Calculated properties

formula & system & functional & remark & result \\
\hline
wurtzite CoO(0001) with 5.7 bridging OH per nm² (a model of native cobalt oxide) & tetrakis(dimethylamido)hafnium adsorbed on a full inhibitor layer of (dimethylamino)trimethylsilane (bound by SiMe3(NMe2) + H* → SiC3H9* + C2H7N; 2.8 per nm²), A = 1.40 nm², P = 10 Pa & transition-state theory on r²SCAN+rVV10 & not checked against measurements; with estimated vibrations & log10 of the equilibrium fractional coverage by the intact molecule, ignoring reactions (250 °C) -10.5 \\
pristine Mo(110) & MoCl5 adsorbed on a full inhibitor layer of butyltrihydroxysilane (bound by Si(nBu)(OH)3 → SiC4H11O3* + ½ H2; 5.2 per nm²), A = 1.54 nm², P = 10 Pa & transition-state theory on rev-vdW-DF2//r²SCAN+rVV10 & not checked against measurements; each molecule is taken to wait as the bound ion; the adsorbed precursor is ionized, so this holds only at about one per cell; the reference layer relaxed to a lower form; with estimated vibrations & log10 of the equilibrium fractional coverage by the intact molecule, ignoring reactions (400 °C) -3.5 \\
amorphous SiO2 with 4.1 OH per nm² & reaction [C6H6O3P]* + Ru(tmm)(CO)3 → [C6H6O3P]Ru(tmm)(CO)2* + CO (Ru(tmm)(CO)3 = tricarbonyl(trimethylenemethane)ruthenium) at a full inhibitor layer of phenylphosphonic acid (bound by PhPO3H2 + OH* → PC6H6O3* + H2O; 3.4 per nm²), less one molecule per cell,, 1.45 nm² cell & ωB97M-V//r²SCAN+rVV10 & not checked against measurements; one patch of a glass that a learned potential made; the slab has a lower form & reaction energy (from the separated reactants to the adsorbed products) 0.04 eV; reaction energy (from the separated reactants to the separated products) 0.22 eV \\
disordered RuO2 layer on Ru(0001), with 3.8 OH per nm² (a model of ruthenium's native oxide) & reaction Ru(EtCp)2 → C14H17Ru* + H* (by C-H scission; Ru(EtCp)2 = bis(ethylcyclopentadienyl)ruthenium) at a full inhibitor layer of bis(dimethylamino)dimethylsilane (bound by SiMe2(NMe2)2 + H* → SiC4H12N* + C2H7N; 1.9 per nm²), less one molecule per cell,, 1.57 nm² cell & r²SCAN+rVV10 & an unconfirmed saddle; one patch of a glass that a learned potential made & reacting H-O distance at the transition state 1.21 Å; reacting C-H distance at the transition state 1.40 Å; reacting C-Ru distance at the transition state 2.51 Å \\
pristine Ru(0001) & reaction HfCp2Me2 → Hf(C5H5)Me2* + C5H5* (HfCp2Me2 = bis(cyclopentadienyl)dimethylhafnium) at a full inhibitor layer of acetic acid (bound by AcOH → C2H3O2* + ½ H2; 7.6 per nm²), 1.57 nm² of surface per supercell & rev-vdW-DF2//r²SCAN+rVV10 & not checked against measurements; a structure isn't fully relaxed; a surface atom is drawn up, over an unknown barrier; the inhibitors move aside, over an unknown barrier; the top may be a constrained point on the way into the layer & transition-state energy (relative to the separated reactants) 6.42 eV \\
bare Cu(111) & reaction SiH3(NSi2H6) → SiH3* + NSi2H6* at a full inhibitor layer of aniline (bound by aniline → C6H6N* + ½ H2; 5.4 per nm²), less one molecule per cell,, 1.48 nm² cell, gas at 10 Pa & transition-state theory on r²SCAN+rVV10 & not checked against measurements; includes a rearrangement of the surface; other bonds change too; the inhibitors move aside, over an unknown barrier; the product can fall back, so it assumes a further step that takes 1 s; with estimated vibrations & log10 of the net rate per site in s⁻¹, ignoring competing reactions (150 °C) -13.5; log10 of the net rate per site in s⁻¹, ignoring competing reactions (250 °C) -13.9; log10 of the net rate per site in s⁻¹, ignoring competing reactions (350 °C) -14.0 \\
a-HfO₂ (6.7 OH/nm²) bearing O-Ru(EtCp)* formed by O-H* + Ru(EtCp)(dmpd) → O-Ru(EtCp)* + Hdmpd & reaction Ru(EtCp)* + H2 → RuH(EtCp)* + H* (with that H on an atom that held the fragment), 1.19 nm² of surface per supercell & HSE06-D3(BJ)//r²SCAN+rVV10 & not checked against measurements; one patch of a glass that a learned potential made; the reference surface relaxed to a lower form & reaction energy (from the separated reactants to the adsorbed products, with the surface annealed) 0.31 eV \\
unpassivated (010)-oriented NiSi (Pnma axes, with b the smallest lattice constant) & reaction HfCp(NMe2)3 → C11H22HfN3* + H* (by C-H scission; HfCp(NMe2)3 = (cyclopentadienyl)tris(dimethylamido)hafnium), 1.13 nm² of surface per supercell & optB88-vdW//r²SCAN+rVV10 & r2SCAN+rVV10 missed its lab check on barriers; crowded by its periodic images; the slab has a lower form & activation barrier (from the adsorbed state) 1.35 eV; transition-state energy (relative to the separated reactants) -0.52 eV \\
a-Al₂O₃ (7.2 OH/nm²) & reaction Si3H8 → SiH(SiH3)2* + H* (with one of the surface's OH pulled off it and onto the Si in the product's settled form, so that the unit has no bond to the surface), A = 1.11 nm², P = 10 Pa & transition-state theory on r²SCAN+rVV10 & this method missed its lab check on sticking probabilities; a higher saddle may lie on the way; a product has no bond to the surface, and might desorb; includes a surface proton's move; one patch of a glass that a learned potential made; the product can fall back, so it assumes a further step that takes 1 s; the slab has a lower form; with estimated vibrations & log10 of the net rate per site in s⁻¹, ignoring competing reactions (150 °C) -12.7; log10 of the net rate per site in s⁻¹, ignoring competing reactions (250 °C) -13.1; log10 of the net rate per site in s⁻¹, ignoring competing reactions (350 °C) -13.4; log10 of the net rate per site in s⁻¹, ignoring competing reactions (450 °C) -13.6 \\
bare W(110) & reaction C8H10N* + H2 → PhNMe2 + H* at a full inhibitor layer of N,N-dimethylaniline (bound by PhNMe2 → C8H10N* + ½ H2; 2.0 per nm²), 1.48 nm² cell, gas at 10 Pa & transition-state theory on rev-vdW-DF2//r²SCAN+rVV10 & r2SCAN+rVV10 missed its lab check on layers' densities and losses; other bonds change too & log10 of the reverse rate constant in s⁻¹ (250 °C) -1.5; Arrhenius activation energy of desorption of the gaseous product (250 °C) 3.07 eV; log10 of the rate constant of desorption of the gaseous product in s⁻¹ (250 °C) -8.7 \\
hydroxylated (0001) surface of hexagonal La₂O₃ with 10.0 OH groups per nm² & MoCl5 adsorbed on a full inhibitor layer of aniline (bound by aniline + OH* → C6H6N* + H2O; 3.3 per nm²), less one molecule per cell,, 1.20 nm² of surface per supercell & rev-vdW-DF2//r²SCAN+rVV10 & not checked against measurements; the adsorbed precursor is ionized, so this holds only at about one per cell; the slab has a lower form; the surface has many forms, and lower ones may exist & molecular adsorption energy (negative if bound) -1.06 eV \\
amorphous InGaZnO4 with 6.9 OH per nm² & reaction Ru(tmm)(CO)3 → Ru(tmm)(CO)2* + CO (Ru(tmm)(CO)3 = tricarbonyl(trimethylenemethane)ruthenium) at a full inhibitor layer of aniline (bound by aniline + OH* → C6H6N* + H2O; 4.3 per nm²), less one molecule per cell,, 1.16 nm² cell & HSE06-D3(BJ)//r²SCAN+rVV10 & not checked against measurements; a higher saddle may lie on the way; one patch of a glass that a learned potential made; the slab has a lower form & transition-state energy (relative to the separated reactants) 2.56 eV; activation barrier (from the adsorbed state) 3.27 eV; shift of the transition-state energy by the inhibitor (inhibited less uninhibited surface, each at its best site) 1.84 eV \\
pristine Co(0001) & HfCl4 adsorbed on a full inhibitor layer of trimethoxy(propyl)silane (bound by Si(nPr)(OMe)3 → SiC6H15O3* + ½ H2; 1.4 per nm²), 1.47 nm² of surface per supercell & rev-vdW-DF2//r²SCAN+rVV10 & not checked against measurements; the inhibitors move aside, over an unknown barrier & molecular adsorption energy (negative if bound) -2.14 eV \\
4H-SiC(0001) with 1 ML of OH (one atop each surface Si) & reaction O-H* + RuCp2 → O-Ru(C5H5)* + CpH (RuCp2 = bis(cyclopentadienyl)ruthenium), A = 0.98 nm², P = 10 Pa & transition-state theory on r²SCAN+rVV10 & this method missed its lab check on sticking probabilities; a lower path may exist; on the hexagonally stacked one of this polytype's two terraces & Arrhenius activation energy of the reaction from the adsorbed state (250 °C) 2.92 eV; log10 of the prefactor of the reaction from the adsorbed state in s⁻¹ (250 °C) 12.4; log10 of the rate constant of the reaction from the adsorbed state in s⁻¹ (250 °C) -15.7; log10 of the reverse rate constant in s⁻¹ (250 °C) -0.7; log10 of the reaction probability per collision (250 °C) -27.7 \\
β-Si3N4(0001) with 6.0 OH and 6.0 NH per nm², carrying the product of Ru(chd)(CO)3 → Ru(chd)(CO)2* + CO & H2 adsorbed, 1.50 nm² cell, gas at 10 Pa & transition-state theory on rev-vdW-DF2//r²SCAN+rVV10 & not checked against measurements; the reference surface relaxed to a lower form; the slab has a lower form & log10 of the equilibrium fractional coverage by the intact molecule, ignoring reactions (250 °C) -7.9 \\
clean TiN(100) & reaction [C4H3S]* + Mo(CO)6 → [C4H3S]Mo(CO)5* + CO at a full inhibitor layer of thiophene (bound by thiophene → C4H3S* + ½ H2; 3.9 per nm²), A = 1.78 nm², P = 10 Pa & transition-state theory on r²SCAN+rVV10 & not checked against measurements; other bonds change too; with estimated vibrations & log10 of the reverse rate constant in s⁻¹ (250 °C) 12.7 \\
pristine cubic TaN(100), distorted & reaction [C5H14NSi]* + Hf(NMe2)4 → NMe2* + [C5H14NSi]Hf(NMe2)3* (Hf(NMe2)4 = tetrakis(dimethylamido)hafnium) at a full inhibitor layer of (dimethylamino)trimethylsilane (bound by SiMe3(NMe2) → SiC5H14N* + ½ H2; 1.9 per nm²), 1.54 nm² of surface per supercell & optB88-vdW//r²SCAN+rVV10 & not checked against measurements; from a constrained structure, not a true saddle; its electronic state is in doubt; the ideal slab's distortion is peculiar to this cell; the true top may be higher & transition-state energy (relative to the separated reactants) 1.59 eV; activation barrier (from the adsorbed state) 2.81 eV \\
clean NiAl(110) & reaction Ru(dmbd)(CO)3 → C9H9O3Ru* + H* (by C-H scission; Ru(dmbd)(CO)3 = tricarbonyl(2,3-dimethylbutadiene)ruthenium), A = 0.92 nm², P = 10 Pa & transition-state theory on r²SCAN+rVV10 & this method missed its lab check on sticking probabilities; assumes that the H is carried off; other bonds change too; the adsorbed molecule has a nearly broken bond; with estimated vibrations & log10 of the net rate per site in s⁻¹, ignoring competing reactions (150 °C) 0.6; log10 of the net rate per site in s⁻¹, ignoring competing reactions (250 °C) 2.5; log10 of the net rate per site in s⁻¹, ignoring competing reactions (350 °C) 1.7; log10 of the net rate per site in s⁻¹, ignoring competing reactions (450 °C) 1.0 \\
amorphous WO₃ with 4.1 OH/nm² (model of the native oxide on W) & reaction O-H* + MoO2Cl2 → O-MoO2Cl* + HCl at a full inhibitor layer of trimethoxy(propyl)silane (bound by Si(nPr)(OMe)3 + H* → SiC5H13O2* + CH4O; 2.0 per nm²), A = 1.46 nm², P = 10 Pa & transition-state theory on ωB97M-V//r²SCAN+rVV10 & not checked against measurements; a product has no bond to the surface, and might desorb; a surface atom is drawn up, over an unknown barrier; from a constrained structure, not a true saddle; one patch of a glass that a learned potential made; the separated products may be too high; with estimated vibrations & log10 of the net rate per site in s⁻¹, ignoring competing reactions (250 °C) -4.0; log10 of the net rate per site in s⁻¹, ignoring competing reactions (400 °C) -3.3; log10 of the net rate per site in s⁻¹, ignoring competing reactions (550 °C) -2.8 \\
Mo native oxide, modeled as a-MoO₃ with 4.1 OH/nm² & reaction [C6H6N]* + Ru(EtCp)2 → EtCp* + [C6H6N]Ru(EtCp) (Ru(EtCp)2 = bis(ethylcyclopentadienyl)ruthenium) at a full inhibitor layer of aniline (bound by aniline + OH* → C6H6N* + H2O; 2.7 per nm²), 1.46 nm² of surface per supercell & HSE06-D3(BJ)//r²SCAN+rVV10 & not checked against measurements; one patch of a glass that a learned potential made & reaction energy (from the separated reactants to the adsorbed products) 1.36 eV; reaction energy (from the separated reactants to the separated products) 2.84 eV \\